First-principles data

With a dielectric-dependent hybrid with spin–orbit coupling, we obtain for CaZr0.75Hf0.25O3/PbZr0.75Ti0.25O3 on CaZrO3(001) a hole barrier from the first layer into the second of -1.25 eV, a theoretical first layer's gap of 6.24 eV and a theoretical second layer's gap of 2.98 eV.
Calculations on the junction between ZnxCd1−xS (x = 0.1875) and AlxGa1−xAs (x = 0.1875), strained to Al0.1875Ga0.8125As (110) with HSE06 with spin–orbit coupling yield a hole barrier from the first layer into the second of -1.35 eV, a theoretical first layer's gap of 2.23 eV and a theoretical second layer's gap of 1.53 eV.
With HSE06 with spin–orbit coupling, we obtain for InP/Hg0.25Cd0.75S0.4375Se0.5625 on Hg0.25Cd0.75S0.4375Se0.5625(110) a hole barrier from the first layer into the second of 0.474 eV, a theoretical first layer's gap of 1.04 eV and a theoretical second layer's gap of 1.17 eV.
With a dielectric-dependent hybrid with spin–orbit coupling, we obtain for β-Al0.5Ga1.5O3/β-AlGaO3 on β-Al0.5Ga1.5O3(−201) (remark: this method failed a lab check: barrier for holes) a hole barrier from the first layer into the second of 0.166 eV.
With a dielectric-dependent hybrid with spin–orbit coupling, we obtain for β-Al0.5Ga1.5O3/β-Al0.25In0.25Ga1.5O3 on β-Ga2O3(010) (remark: this method failed a lab check: barrier for holes) a hole barrier from the first layer into the second of 0.0453 eV.
With a dielectric-dependent hybrid with spin–orbit coupling, we obtain for the junction between β-(AlxIn1−x)2O3 (x = 0.75) and β-(InxGa1−x)2O3 (x = 0.125), strained to β-Ga2O3 (010) (remark: this method failed a lab check: barrier for holes) a hole barrier from the first layer into the second of -0.160 eV.
With a dielectric-dependent hybrid with spin–orbit coupling, we obtain for the junction between β-(AlxGa1−x)2O3 (x = 0.375) and β-AlxIn1−xGaO3 (x = 0.75), strained to β-Al0.75Ga1.25O3 (−201) (remark: this method failed a lab check: barrier for holes) a hole barrier from the first layer into the second of -0.225 eV.
With HSE06 with spin–orbit coupling, we obtain for the junction between ZnSe and Si1−xGex (x = 0.875), strained to Ge (110) a hole barrier from the first layer into the second of -1.49 eV, a theoretical first layer's gap of 2.32 eV and a theoretical second layer's gap of 0.767 eV.